RbAs2S4 (P-1)
functional: r2SCAN+rVV10
m*_DOS (electrons): 1.7 mₑ
electron effective density of states (Nc) at room temperature: 5.6e+19 cm⁻³
E_CB2 − E_CB1: 0.12 eV
mh: 1.3 mₑ
DOS effective mass m*_DOS (holes): 1.8 mₑ
effective valence band density of states (300 K): 6e+19 cm⁻³

Sr3MgGe2 (Ibam)
functional: r²SCAN
m*_DOS (electrons): 0.62 mₑ
electron effective density of states (Nc) at room temperature: 1.2e+19 cm⁻³
E_CB2 − E_CB1: 0.12 eV
mh: 0.78 mₑ
DOS effective mass m*_DOS (holes): 0.84 mₑ
effective valence band density of states (300 K): 1.9e+19 cm⁻³

Cs2KReO4 (I-4)
functional: r²SCAN
m*_DOS (electrons): 1.3 mₑ
electron effective density of states (Nc) at room temperature: 3.6e+19 cm⁻³
E_CB2 − E_CB1: 0.36 eV
mh: 4.8 mₑ
DOS effective mass m*_DOS (holes): 11 mₑ
effective valence band density of states (300 K): 9.3e+20 cm⁻³

PbCPH6Cl3 (Pm)
functional: r2SCAN+rVV10
m*_DOS (electrons): 0.56 mₑ
electron effective density of states (Nc) at room temperature: 1e+19 cm⁻³
E_CB2 − E_CB1: 0.08 eV
mh: 0.32 mₑ
DOS effective mass m*_DOS (holes): 0.31 mₑ
effective valence band density of states (300 K): 4.4e+18 cm⁻³